crystal & system & functional & remark & result \\
\hline
amorphous-phase InGaZnO4 & Zn atom (bonded to 4 O; 3.77 Å from the defect) at interstitial H (charge +1; as a hydroxyl; nearest metals Ga at 2.4 Å, In at 2.5 Å, In at 2.7 Å, In at 2.9 Å and In at 3.0 Å) & DFT-r2SCAN & such values missed their lab check; a learned potential made the glass; the sign means little, as η is near 1 & C_Q (e²qQ/h) of ⁶⁷Zn -42.7 MHz; η_Q 0.91 \\
Mo(CO)6(ads) on a-SiO2, Si-CH3 site density 4.1 /nm² & coverage 0.69 × 10¹⁴ cm⁻², molecular state & RPBE-D3//r2SCAN+rVV10 & not checked against measurements; one small patch, and a learned potential made the glass & E_ads (negative for stable adsorption) -0.56 eV \\